Calculated properties

At the r²SCAN+rVV10 level, AuMn5Pt4 [P4/mmm, #123] (remark: not the ground state; doubtful) shows a spin polarisation near the Fermi level of -14.82 %.

According to r²SCAN, Fe3Mn2Ni2 [I4mm, #107] (remark: doubtful) has a spin polarisation near the Fermi level of -13.47 % and a largest spin moment on one atom of 3.031 μB.